Calculated properties

Ag2 S1 Sr1 Te1 (#63) was studied in DD-r2SCANH, where its calculated bandgap equals 1.60 eV.
The point defect V_Ni (q = 0) in Ni1 Pt4 (#87) (Pt-rich case, periodic cell with 30 atoms) was studied in PET-OMat-S (machine-learned potential), where its defect formation energy equals 0.75 eV.
The point defect V_Pd (q = 0) (site 2 of 3) in Ag1 Au2 Pd5 (#55) (32-atom cell, μ_i = μ_i(pure element)) was studied in HSE (remark: doubtful: it includes the strain energy of another functional's geometry), where its defect formation energy equals 1.22 eV.
the Fe1 Ga1 Nb1 Ni1 (100) surface (#119) (t_film = 7.7 Å) was studied in r²SCAN, where its surface energy σ equals 2.47 J/m².
The (100) surface of Cs2PtF4Cl2 (I4/mmm) (13.9 Å film) was studied in r²SCAN, where its valence band maximum below the vacuum level equals 7.04 eV.
Within GGA-PBEsol, C substituting for Si in stannite Cu2HgSiTe4 (I-42m) (1 in 4) is found to have a ΔE_sub of 3.32 eV.
Within r²SCAN, the (10-10) surface of Y2SnN (P63/mmc) (15.1 Å film) is found to have a mean NN distance of 2.569 Å, a film thickness measured between the outermost atomic centers of 14.13 Å and a smallest interatomic separation of 2.290 Å.
An atomically thin sheet of In2 S3 (#8) (1 monolayer) was studied in HSE06+D3, where its mean NN distance equals 2.494 Å, its thickness d from the bottommost to the topmost atom equals 6.056 Å, its a-axis lattice constant equals 3.781 Å and its b equals 6.688 Å.
C1 Sc1 Se1 Y1 (#160) was studied in HSE, where its a-axis lattice constant equals 3.598 Å, its unit cell dimension c equals 19.39 Å, its mass density equals 5.152 g/cm3, its mean NN distance equals 2.511 Å and its smallest interatomic separation equals 2.396 Å.
The (100) surface of YCuSb2 (P4/nmm) (4.3 Å film) was studied in r²SCAN (remark: doubtful), where its vacuum work function equals 4.33 eV.
Within r2SCAN+rVV10, Cu substituting for W in ZnWO4 (P2/c) (1 in 4) is found to have a calculated maximum gap around the Fermi energy of 2.043 eV and a calculated energy gap between occupied and unoccupied states of 0.325 eV.
The (010) surface of Hf3TaNb2C6 (C2/m) (4.8 Å film) was studied in BEEF-vdW, where its calculated bandgap equals 0.00 eV.
Within GGA-PBEsol, K1 O3 Ru1 (#166) is found to have a formation enthalpy of -1.27 eV/atom.
Within GGA-PBEsol, Ta4 Ti4 W3 (#12) is found to have a mean atomic volume of 16.6 A^3/atom.
Within HSE, Mg1 Rh2 Ta1 (#139) is found to have a calculated bandgap of 0.00 eV.
Within PBEsol+DMFT, Al substituting for Co in IrCo2Ni (P4/mmm) (1 in 16) is found to have a maximum long-time d-shell magnetic moment in the paramagnetic phase of 0.945 μB and a largest instantaneous d-shell moment m_inst of 1.686 μB.
Within GGA-PBEsol, the point defect Sb_S (site 2 of 3) in Hf1 S3 Sn1 Te1 (#156) (1-in-12 replacement) (remark: doubtful) is found to have an electronic DOS in a window of about ±0.4 eV centered on the Fermi energy of 0.298 states/eV per atom.
Within HSE, the Ag2 Al2 La1 (100) surface (#129) (t_film = 6.6 Å) is found to have a vacuum work function of 3.49 eV.
Within TM, the point defect Sb_In (q = 0) (site 1 of 3) in Au4 Bi2 In3 Sb3 (#8) (36-atom cell, μ_i = μ_i(pure element)) (remark: doubtful: it includes the strain energy of another functional's geometry) is found to have a defect formation energy of 0.59 eV.
The point defect Ca_Na in F6 Fr2 Na1 Rh1 (#225) (1-in-4 replacement) was studied in vdW-DF2, where its total magnetic moment per cell equals 0.999 μB and its highest spin magnetic moment among all atomic sites equals 0.279 μB.
Within HISS, the B2 Fe1 Mn1 (010) surface (#38) (t_film = 7.2 Å) is found to have a total magnetic moment per atom of 1.42 μ_B/atom.
Cu substituting for Ni in ZrNiSi2 (Cmcm) (1 in 8) was studied in SOGGA, where its electronic DOS in a window of about ±0.4 eV centered on the Fermi energy equals 0.278 states/eV per atom.
The point defect V_Al (q = 0) (site 3 of 3) in Ag1 Al4 Cu3 La2 (#115) (30-atom cell, μ_i = μ_i(pure element)) was studied in r2SCAN+SOC (remark: doubtful: it includes the strain energy of another functional's geometry), where its defect formation energy equals 1.56 eV.
Within PET-OMat-S (machine-learned potential), Al2MoW4 (R-3m) is found to have a mean atomic volume of 15.9 A^3/atom.